Crystal, Symmetry, Case, Functional, Remark, Result
"crystal of GaAs grown at anion share 0 and a temperature of 600 °C, with tin doping of 10^17 per cm³", -, -, VASP (PBEsol with hybrid band edges), -, log₁₀ of the hole density in cm⁻³ 16.25; acceptor depth 0.107 eV; decimal logarithm of the compensation charge density in cm⁻³ 16.53; common logarithm of the solubility per cubic centimeter 18.19; dopant supersaturation -0.211 eV
CuZrGeTe3, R3m, -, r2SCAN+rVV10, the magnetic order is undecided, maximum on-site magnetic moment 0.40 μ_B; μ0M 0.00 T; modulus of the electron spin polarization P(EF) 0.0 %; energetic preference for ferromagnetism over the lowest-lying alternative ordering -1.6 meV per magnetic atom
CsLiO, P4/nmm, -, r2SCAN+rVV10, -, volume 17 Å3/atom
K2PtGe, P-3m1, -, r2SCAN, -, net magnetic moment μ 0.0 μB/atom
CaCuAs, P4/nmm, (001) face, r2SCAN, -, γ_surf 0.5 J/m²
CrB-type ThRu, -, -, PBE, -, theoretical E_gap 0.0 eV
KNa2AlV2O8, P-3m1, -, r2SCAN, -, E_form -2.6 eV per atom
K2SiS3, C2/m, -, r2SCAN, -, E_form -1.3 eV per atom